Calculated properties

At the r2SCAN meta-GGA level, a (001)-oriented surface of Lu$_{2}$SiO$_{5}$ (P2$_{1}$/c) (O-terminated, with a half-occupied layer of Lu$_{2}$Si$_{2}$O$_{2}$, O, O and O beneath) shows an E$_{SS}$ − E$_{V}$ (filled surface states) of 1.11 eV and a tensile surface stress τ averaged over in-plane directions of 1.5 N/m.
At the r2SCAN meta-GGA level, the (110) surface of ZnSO4 (Cmcm) (ending in O over S and 2 O, from the bulk band edges) shows an electron affinity (EA) of 5.68 eV.
According to r2SCAN with HSE06 band edges, Cl incorporated on the O sublattice (ClO) in La$_{2}$SiO$_{5}$ (C2/c) (Wyck. 4e, frac. coords 0 0.25 0.25, defect's lowest-energy growth limit) (remark: further charges may be stable) has a formation energy with the Fermi level at midgap of 0.46 eV.
According to r2SCAN meta-GGA, a (101)-oriented surface of FeHfSi (Pnma) (HfSi-terminated, with Hf beneath) has a tensile surface stress τ averaged over in-plane directions of 1.5 N/m.